## GeSe<sub>2</sub> (Fdd2, orthorhombic)
HSE06 results
calculated minimum direct band gap: 2.59 eV
calculated band gap including spin-orbit coupling: 2.51 eV
observed: GeSe2 (P21/c): band gap 2.5 eV (crystalline); GeSe2 (amorphous, glass): optical gap 2.24 eV (approximate)

## praseodymium cadmium phosphide (PrCd<sub>3</sub>P<sub>3</sub>) (P6<sub>3</sub>/mmc, hexagonal)
HSE06 with spin-orbit coupling where it matters, at 300 K results
remark: without spin-orbit coupling
hole density-of-states effective mass (HSE06): 0.73 m₀

## Dy<sub>3</sub>Cu<sub>6</sub>Sn<sub>5</sub> intermetallic (Immm, orthorhombic)
RPBE results
remark: −1.49 eV and −1.79 eV on other faces
ΔE_OH* (RPBE): -1.36 eV

## monoclinic Gd<sub>2</sub>MoO<sub>6</sub>
r2SCAN results
volume: 13.2 A^3/atom

## potassium zinc scandium telluride (KZnScTe<sub>3</sub>) (Cmcm, orthorhombic)
HSE06 results
calculated minimum direct band gap: 1.77 eV
calculated band gap including spin-orbit coupling: 1.49 eV
ρ: 4.64 g/cm^3
decomposition energy (negative if stable): 12 meV atom⁻¹

## potassium zinc titanium oxide (K<sub>2</sub>ZnTiO<sub>4</sub>) (Pca2<sub>1</sub>, orthorhombic)
a calculation of effective masses (r²SCAN on HSE06's structure, without spin-orbit coupling) results
energy of the lowest opposite-spin conduction state above the conduction band minimum: 0.00 eV
vertical energy gap from the conduction band edge to the next band up: 0.73 eV
minimum energy spacing between the highest and second-highest valence bands near the band edge: 0.00 eV
m<sub>h</sub>* along the lightest direction: 10.94 m₀
largest principal effective mass of holes: 30.06 m₀
absolute VBM offset between spin channels: 0.00 eV

## MnCrTeO<sub>6</sub> (P2<sub>1</sub>2<sub>1</sub>2, orthorhombic)
r²SCAN+U+rVV10 results
volume: 12.7 A^3/atom

## sodium gold antimonide (Na<sub>2</sub>AuSb<sub>2</sub>) (Cmcm, orthorhombic)
r²SCAN+rVV10 results
E<sub>f</sub>: -0.32 eV/atom